Calculated properties

[r2SCAN] FeInRh2 in P4/mmm, at 6 GPa: unit cell dimension a = 3.060 Å, c-axis lattice parameter = 6.195 Å, density = 10.78 g/cm³, mean distance to the closest neighbouring atom = 2.625 Å, minimum distance from In to its nearest neighbors = 2.740 Å, longest In–neighbour distance in the first coordination sphere = 3.098 Å
[HSE06] ordered BaTeSe0.5S0.5 in P1, +2.4% biaxial strain in the (001) plane: unit cell dimension a = 5.315 Å, lattice constant b = 5.799 Å, c-axis lattice parameter = 8.622 Å, density = 4.694 g/cm³, mean distance to the closest neighbouring atom = 2.795 Å, minimum distance from Ba to its nearest neighbors = 3.313 Å
[r2SCAN] Cd4ZnS4Se in R3m, +2.4% biaxial strain in the (0001) plane: unit cell dimension a = 4.222 Å, c-axis lattice parameter = 49.63 Å, density = 4.697 g/cm³, mean distance to the closest neighbouring atom = 2.507 Å, minimum distance from Zn to its nearest neighbors = 2.334 Å, longest Zn–neighbour distance in the first coordination sphere = 2.539 Å
[r2SCAN] ordered Cs1.5Rb0.5S in P-4m2, at 0.5 GPa: unit cell dimension a = 5.652 Å, c-axis lattice parameter = 7.990 Å, density = 3.568 g/cm³, mean distance to the closest neighbouring atom = 3.451 Å
[PBEsol] ordered NaMgAs0.5Sb0.5 in P4mm: unit cell dimension a = 4.496 Å, c-axis lattice parameter = 7.391 Å, density = 3.238 g/cm³, mean distance to the closest neighbouring atom = 2.857 Å
[r2SCAN] Co3Zn in P-6m2: unit cell dimension a = 2.525 Å, c-axis lattice parameter = 8.216 Å, density = 8.866 g/cm³, mean distance to the closest neighbouring atom = 2.464 Å
[r2SCAN+D3(BJ)] ordered HfS1.25Te0.75 in Pm: unit cell dimension a = 6.475 Å, lattice constant b = 3.758 Å, c-axis lattice parameter = 12.80 Å, density = 6.709 g/cm³, mean distance to the closest neighbouring atom = 2.618 Å, lattice angle β of the conventional cell = 92.81 deg
[r2SCAN] ilmenite-type ZnTiO3 in R-3: unit cell dimension a = 5.071 Å, c-axis lattice parameter = 13.87 Å, density = 5.199 g/cm³, mean distance to the closest neighbouring atom = 1.900 Å, minimum distance from Ti to its nearest neighbors = 1.871 Å, longest Ti–neighbour distance in the first coordination sphere = 2.086 Å; vs lab value: a = 5.077, c = 13.92 Å (ecandrewsite (ilmenite type), powder), density = 5.16 g/cm³